First-principles data

the reaction SiBr* → Br* + Si* on Si-terminated ZrSi2(021) (axes c < a < b) was studied in harmonic transition-state theory on r2SCAN+rVV10//rev-vdW-DF2 (remark: the same calculation in rev-vdW-DF2 missed its lab check on barriers), where its log10 of the forward rate constant in s⁻¹ (200 °C) equals 5.7, its log10 of the forward rate constant in s⁻¹ (300 °C) equals 6.9, its log10 of the forward rate constant in s⁻¹ (400 °C) equals 7.7 and its log10 of the backward rate constant in s⁻¹ (300 °C, per site at unit coverages) equals 2.5.
Tin-site calcium in rutile SnO2 in No. 136 (charge +1, spin 3/2, about Cs symmetry, nucleus: Sn with 6 O at 1.99 to 2.15 Å, 2.15 Å from the atom with the most spin) was studied in HSE06 (remark: the ground state is unsure; the isotropic part lacks core polarization), where its isotropic ¹¹⁹Sn hyperfine coupling a equals 43.8 MHz and its axial ¹¹⁹Sn hyperfine coupling b (A∥ = a + 2b) equals 1.56 MHz.
oxygen vacancy, low-density amorphous InGaZnO4, 4.75 g/cc (average of 5 O sites with 1 In, 1 Ga and 1 Zn as nearest neighbors) was studied in HSE06 (remark: a learned potential made the glass; not checked against measurements; the RPA puts such levels lower in energy), where its transition level below conduction band (+2/0) equals 0.28 eV, its transition level below conduction band (+2/0, after any downhill hop at each charge) equals 0.24 eV and its transition level below conduction band (+2/0, with both charges kept at one site) equals 0.45 eV.
CH3CH2OH* → CH3CHOH* + H* on Ru(0001) precovered with 2.9 PF3/nm² (1.02 nm² of surface per periodic cell) was studied in harmonic transition-state theory on RPBE//rev-vdW-DF2, where its log10 of the forward rate constant in s⁻¹ (200 °C) equals 5.1, its log10 of the forward rate constant in s⁻¹ (300 °C) equals 6.4, its log10 of the forward rate constant in s⁻¹ (400 °C) equals 7.3 and its log10 of the backward rate constant in s⁻¹ (300 °C, per site at unit coverages) equals 7.2.
Sodium diffusion by exchange with a vacancy in intermetallic PtAl2 in No. 225 (substitutional on the Al site, paired with V_Al) was studied in optB86b-vdW on r2SCAN geometries (remark: not checked against measurements; activation energies built on it missed their lab check), where its migration barrier (in all three dimensions) equals 0.91 eV and its top of the highest hop in which the guest moves (above the lowest guest-vacancy pair) equals 0.91 eV.
V on Zn's site in wurtzite ZnO in P63mc (charge +1, 2 unpaired electrons, no free-carrier scattering, 1e20 defects/cm³, averaged over directions) was studied in r2SCAN + T-matrix and Boltzmann transport (remark: this method missed its lab check on dopants that give free carriers; the defect's scattering is probably a little low; leaves out scattering by the defect's spin or reorientation), where its reduction of the lattice thermal conductivity at 300 K equals 9.1 % and its added thermal resistivity at 300 K equals 2.1 m K/kW.
Within r2SCAN+rVV10, the removal of one surface atom as AgBr(g) on Ag(111) surface carrying 1.2 adsorbed bromine atoms per nm², with no termination before adsorption (simulation cell with a 0.86 nm² cross-section parallel to the surface) (remark: not checked against measurements; an upper bound) is found to have a removal energy (at the easiest site found, with any ligands taken from the surface) of 3.96 eV.
An ordered monolayer of the thiol C12H26S (R-SH → RS* + ½ H2, R = dodecyl) on clean RuAl(110) was studied in rev-vdW-DF2 (remark: not checked against measurements; r2SCAN+rVV10's magnetism here may be an artefact; a small difference, which magnifies errors), where its reaction energy per added molecule (on going from 3.19 to 3.99 per nm², negative if favourable) equals -3.8 eV and its reaction energy per added molecule (on going from 3.99 to 5.32 per nm², negative if favourable) equals -2.3 eV.
An O atom (bonded to 2 Ga and 1 Zn; 2.92 Å from the defect) at an O vacancy (charge 0; the missing O was bonded to 3 Ga; nearest metals Ga at 1.5 Å, Ga at 1.9 Å, Ga at 2.1 Å, Zn at 3.2 Å and Zn at 3.6 Å) in amorphous gallium zinc oxide with an atomic Ga:Zn ratio of 1:1 was studied in LAK on r2SCAN geometries (remark: such values missed their lab check; a learned potential made the glass; includes a lasting rearrangement of the glass), where its quadrupole coupling C_Q of ¹⁷O equals 4.94 MHz.
Within HSE06 on r2SCAN geometries, a Zn atom (bonded to 4 O; 3.86 Å from the defect) at interstitial H (charge +1; as a hydroxyl; nearest metals Zn at 2.4 Å, In at 2.6 Å, In at 2.7 Å, In at 2.8 Å and Zn at 2.8 Å) in amorphous indium zinc oxide with an atomic In:Zn ratio of 5:1 (remark: such values missed their lab check; a learned potential made the glass) is found to have a quadrupole coupling C_Q of ⁶⁷Zn of 24.7 MHz.
Within r²SCAN, Re in P63/mmc (in tension along [10-10], other stresses relaxed) (remark: in r2SCAN the structure is unstable, or nearly so, even before it's strained) is found to have a distance between the Re-Re neighbours that the load stretches most (at 12.5% tensile strain) of 3.001 Å, a distance between the Re-Re neighbours that the load stretches most (at 15% tensile strain) of 3.053 Å, a distance between the Re-Re neighbours that the load stretches most (at 17.5% tensile strain) of 3.105 Å, a distance between the Re-Re neighbours that the load stretches most (at 20% tensile strain) of 3.159 Å, a distance between the Re-Re neighbours that the load stretches most (at 22.5% tensile strain) of 3.213 Å and a distance between the Re-Re neighbours that the load stretches most (at 25% tensile strain) of 3.268 Å.
Within r2SCAN on r2SCAN+rVV10 geometries, a surface Hf atom (bonded to 6 O, and to F of the adsorbate; 0.9 Å below the adsorbate-free surface's top heavy atom; one of 2 alike) beside reacted F2 (split into 2 × F (on Hf)) on hydroxylated (001) surface of monoclinic HfO2 with 7.6 bridging OH groups per nm² (surface coverage 0.95 nm⁻²) (remark: other products may be lower) is found to have a Bader charge of Hf (ground state) of 2.69 e, a Bader charge of Hf (with the core hole, counting its charge) of 2.86 e and a range of the initial-state Hf 4f7/2 shifts over the like atoms (highest less lowest) of 0.11 eV.
An In atom (bonded to 5 O; 1.96 Å from the defect) at an O vacancy (charge +2; the missing O was bonded to 4 In; nearest metals In at 2.0 Å, In at 2.3 Å, In at 2.3 Å, In at 2.4 Å and Ga at 3.8 Å) in non-crystalline In–Ga–Zn oxide with [In]:[Ga]:[Zn] = 2:3:1 was studied in r²SCAN (remark: not checked against measurements; a learned potential made the glass; includes a lasting rearrangement of the glass; without the cell's charged background, about 0.2 eV higher per unit of positive charge; with the core hole its sign may differ), where its initial-state In 1s binding-energy shift (relative to its element's mean in the defect-free film) equals 0.22 eV and its initial-state In 1s binding-energy shift (relative to the same atom without the defect) equals -0.17 eV.
H at the coincidence interface of Ir(111) with N-terminated WC-type TaN(0001) (one solute atom per 1.02 nm², matched at 16:13 surface cells, rotated by 13.9°, TaN strained by 2.7% and 2.7%) was studied in RPBE (remark: the same calculation in r2SCAN missed its lab check; an idealized interface, with no sites tried inside the TaN; the fracture surfaces are metastable), where its Rice-Wang change in the work of separation per solute atom (negative if embrittling) (solute on the TaN fracture surface) equals -0.53 eV.
the Hf-O bond of Hf(OH)3-OTi(OH)3 (model cluster of doped or mixed HfO2) cleaved in water by H3PO4 (pathway with the entering group first bound to the metal, at 1 M etchant with 3 more explicit waters) was studied in r2SCAN-D4/SMD//B3LYP-D4 (remark: this method missed its lab check; includes the metal's uptake of water; the metal may hold too few waters; forms with a further bridge, which can be much lower, were left out), where its Gibbs energy of the product complex relative to the separated reactants (25 °C) equals -82.2 kJ/mol.
Arsenic-site nitrogen next to the arsenic vacancy in zinc-blende GaAs (M_tot = 0 μ_B at q = +1, M_tot = 1 μ_B at q = 0) was studied in DD-r2SCAN (remark: one charge is never the lowest (negative U); from an extrapolated curve; such barriers missed their lab check, and real ones can be far lower), where its classical capture barrier from the configuration-coordinate curves (electron capture at charge +1) equals 0.00 eV.
Within HSE06, Ca on Al's site next to a vacancy of N in wurtzite AlN in P63mc (charge -1, spin 1/2, about C1 symmetry, nucleus: N with 4 Al at 1.91 to 1.92 Å and 1 Ca at 2.95 Å, 1.92 Å from the atom with the most spin) is found to have an isotropic ¹⁴N hyperfine coupling a of 24.4 MHz, an axial ¹⁴N hyperfine coupling b (A∥ = a + 2b) of 2.07 MHz, a quadrupole coupling eQVzz/h of ¹⁴N of 0.14 MHz, a field-gradient asymmetry η of 0.26, a net spin on the atom (in its Voronoi cell) of 0.049 electrons and a net s spin on the atom (in its PAW sphere) of 0.008 electrons.
Within RPBE//rev-vdW-DF2, the reaction Ni(tmeda)Cl2* → Ni(CH3N(CH2)CH2CH2N(CH3)CH3)Cl2* + H* on Ni/Si-terminated NiSi(111) precovered with 3.9 I per nm² (1.54 nm² cell, tmeda: tetramethylethylenediamine) (remark: the barrier may be too high, as the path starts above the reactants' lowest state; the barrier may be too low, as DFT didn't follow the whole path; may be bound too weakly, as this method favours another spin; the reactant is unbound in this method, so this means little) is found to have an activation barrier from the adsorbed reactant of 2.03 eV.
Within r²SCAN, an O atom (bonded to 1 In and 3 Zn; 3.54 Å from the defect) at interstitial H (charge -1; as a hydroxyl; nearest metals Zn at 2.5 Å, Zn at 2.7 Å, In at 2.8 Å, Zn at 2.8 Å and In at 3.1 Å) in amorphous In-Zn oxide (In:Zn = 1:2) (remark: not checked against measurements; a learned potential made the glass; it may ionize in a larger cell; metals trap two of the electrons, and in HSE06 such forms are almost never as stable as charge +1; includes a lasting rearrangement of the glass; without the cell's charged background, about 0.2 eV higher per unit of positive charge; with the core hole its sign may differ) is found to have an initial-state O 1s binding-energy shift (relative to its element's mean in the defect-free film) of 0.27 eV and an initial-state O 1s binding-energy shift (relative to the same atom without the defect) of 0.06 eV.
a zero-bias junction of w-Al0.67Sc0.33N(0001) with Ti-terminated TiN(111) on both sides (8 cation planes thick, ordered alloy with zigzag chains of the rarer cation, rock-salt TiN strained to fit the film, abrupt single-domain model, polarized from bottom to top, with one N moved from the film's outermost layer into the electrode at the bottom interface, one per 55 Å², neutral cell) was studied in PBEsol with a finer k-mesh on r2SCAN+rVV10 geometries (remark: not checked against measurements; the electrode is strained by up to 5.6%), where its energy to move that N into the electrode equals 8.21 eV.
Zr on Y's site next to a vacancy of O in cubic Y2O3 in Ia-3 (charge 0, spin 1/2, on the Y site with 6 O at a mean 2.28 Å, about C1 symmetry, nucleus: O with 1 Zr at 2.14 Å and 3 Y at 2.24 to 2.30 Å, 2.14 Å from the atom with the most spin) was studied in r2SCAN on HSE06 geometries, where its net spin on the atom (in its Voronoi cell) equals 0.049 electrons.
initially bare tetragonal SrTiO3(001), TiO2-ended, after replacing 5.0 O per nm² by 2 F each (1.21 nm² cell) was studied in r2SCAN+rVV10 (remark: a rebuilt layer, which a real surface needn't reach; the slab may be too thin), where its number of broken back bonds in the cell equals 4.
Within RPBE ΔSCF on r2SCAN+rVV10 geometries, a C atom (bonded to H, 2 C and Ru; one of 5 alike) of intact adsorbed RuCpEt(CO)2 on pristine TiN(100) (surface coverage 0.86 nm⁻²) (remark: not checked against measurements; the hole is probably overscreened in this small cell; a charge-transfer final state, so the main line may lie higher) is found to have a core-level C 1s binding-energy shift (relative to C bonded to H, 2 C and Ru in gaseous RuCpEt(CO)2, after adding the adsorbate-free surface's work function) of -2.51 eV.
The reaction Si2Cl6(g) → Si2Cl5* + Cl* (dissociative adsorption; Si2Cl5 goes to the Si rest atom and Cl to the Si adatom) at an adatom and the nearest rest atom (bare Si and bare Si) on clean silicon (111) surface with a 2×2 array of adatoms (cell cross-section 1.54 nm² parallel to the surface) was studied in transition-state theory on r2SCAN+rVV10 (remark: this method missed its lab check on barriers), where its log10 of the rate of crossing the barrier in s⁻¹ (from the gas at 1 Torr, per free site, 400 °C) equals 1.5, its log10 of the rate of crossing the barrier in s⁻¹ (from the gas at 1 Torr, per free site, 600 °C) equals 1.2, its log10 of the rate of crossing the barrier in s⁻¹ (from the gas at 1 Torr, per free site, 800 °C) equals 1.1, its log10 of the rate of crossing the barrier in s⁻¹ (from the gas at 1 Torr, per free site, 1000 °C) equals 1.0, its log10 of the rate constant of crossing the barrier in s⁻¹ (from the adsorbed state, 400 °C) equals 10.1 and its log10 of the rate constant of crossing the barrier in s⁻¹ (from the adsorbed state, 600 °C) equals 10.5.
The nickel interstitial in MgZnO2 (magnesium zinc oxide) in No. 26 (ordered alloy, chemical potentials referenced to the elemental phases) was studied in rev-vdW-DF2 with HSE06 band edges (remark: a lower state may be missing; an unsure finite-size correction; not checked against measurements), where its formation energy with Fermi level in mid gap equals 2.64 eV and its most stable charge with Fermi level in mid gap equals 2 e.
Within ωB97M-V//ωB97X-D3(BJ), the product complex of the gas-phase silylation Ta((CH3)3CN)(N(CH3)2)3 + SiHCl3 → Ta((CH3)3CN)(N(CH3)2)2(SiCl3) + HN(CH3)2 (S = 0) (remark: not checked against measurements) is found to have an enthalpy at 298 K relative to the separated reactants of -43.8 kJ/mol.
Within ωB97X-D3(BJ), the reactant adduct in the vapor-phase protolysis step AlH(CH3O)(CH3) + CH3OH → AlH(CH3O)2 + CH4 (S = 0) is found to have a Al-C distance (bond that the reaction breaks) of 1.96 Å, a Al-C Mayer bond order (bond that the reaction breaks) of 1.06, a H-O distance (bond that the reaction breaks) of 0.98 Å, a H-O Mayer bond order (bond that the reaction breaks) of 0.91, a Al-O distance (bond that the reaction forms) of 1.98 Å and a Al-O Mayer bond order (bond that the reaction forms) of 0.47.
Within r2SCAN+rVV10, the reaction Si-O + H2 → Si-H + H-O of one molecule with one Si-O bond in amorphous Zn2SiO4 (at one 1.62 Å bond picked for a low transition state, with the attacked Si bonded to 4 O, and the leaving O to 1 Si and 2 Zn at angles of 120° and 141° to the bond) (remark: barely checked against measurements; a learned potential made the glass; other bonds change too; probably about 0.2 eV too low, to judge by coupled cluster on molecules; the search is unsure in glasses with a metal; reducing the cations instead may be far more favourable; the attacked bond doesn't fully break) is found to have a transition-state energy (relative to the free gas and the empty glass) of 1.39 eV and an activation barrier (from the molecule's lowest state beside the bond) of 0.97 eV.
An ordered monolayer of the thiol C11H24S (R-SH → RS* + ½ H2, R = undecyl) on pristine (111) facet of Ni was studied in BEEF-vdW on rev-vdW-DF2 geometries (remark: not checked against measurements; a small difference, which magnifies errors), where its reaction energy per added molecule (on going from 3.85 to 4.81 per nm², negative if favourable) equals -1.6 eV and its reaction energy per added molecule (on going from 4.81 to 5.50 per nm², negative if favourable) equals -2.0 eV.
Within harmonic transition-state theory on optB88-vdW//rev-vdW-DF2, the reaction Rh(acac)3* → Rh(acac)2* + acac* on Rh(211) precovered with 0.6 CH3 per nm² (1.78 nm² cell, acac: acetylacetonate) (remark: the same calculation in rev-vdW-DF2 missed its lab check on clean surfaces' barriers; any barrier to entering the layer is left out; DFT didn't follow the whole path; may be too fast, as any rise to the separated fragments isn't counted) is found to have a log10 of the reaction probability per collision from the gas (300 °C, if the layer doesn't block it) of 0.0.
the gas-phase ion-pair formation e⁻ + PtCp(OH) → Pt(OH)⁻ + Cp⁺ + e⁻ was studied in CCSD(T)//ωB97X-D3(BJ) (remark: not checked against measurements), where its thermochemical threshold energy at 0 K equals 10.05 eV.
Interstitial H (charge -1; 4.2 Å into the amorphous Al2O3 from the interface at the Ga face (0001) of GaN; nearest its centre are H at 0.0 Å, Al at 1.6 Å and Al at 2.1 Å) in a stack of Al2O3/GaN(0001) stack was studied in PBEsol on HSE06 geometries (remark: atoms' shifts narrowly missed their lab check; one small model of the interface; the glass has partly ordered), where its initial-state Al 2p binding-energy shift caused by the defect (one atom 1.6 Å from the defect's centre) equals -1.14 eV, its initial-state Al 2p binding-energy shift caused by the defect (one atom 2.1 Å from the defect's centre) equals -0.37 eV, its initial-state O 1s binding-energy shift caused by the defect (one atom 2.3 Å from the defect's centre, the lower in value of 2 sorts there) equals -0.94 eV, its initial-state O 1s binding-energy shift caused by the defect (one atom 2.3 Å from the defect's centre, the higher in value of 2 sorts there) equals -0.77 eV, its initial-state O 1s binding-energy shift caused by the defect (one atom 2.5 Å from the defect's centre, the lower in value of 2 sorts there) equals -0.91 eV and its initial-state O 1s binding-energy shift caused by the defect (one atom 2.5 Å from the defect's centre, the higher in value of 2 sorts there) equals -0.13 eV.